Computed values

r2SCAN gives HfNbF₆ (space group No. 123) (P4/mmm ordering, 67% unlike pairs) a volume per atom of 17.7 Å³/atom.
MS-B86bl predicts that Sc₃As₂Se (space group No. 164) has a volume per atom of 20.9 Å³/atom.